DFT results

Q: What does r2SCAN+U+rVV10 give for monoclinic TlCaMnCl₅ in C2/c, monoclinic?
A: The largest spin moment within a sphere is 4.35 μB.